| Formula | Space group | Theory | Result |
|---|---|---|---|
| PbRh2P2 | I4/mmm | r²SCAN | average volume per atom 18.5 A^3/atom |
| BaCo2P2O8 | P21/c | r²SCAN+U | E_form -2.45 eV atom⁻¹ |
| Al5Mn8Ta3 | P4/mmm | r²SCAN | average volume per atom 14.5 A^3/atom |
| SnIrPa | F-43m | r²SCAN+rVV10 | total magnetic moment per atom 0.00 μ_B/atom |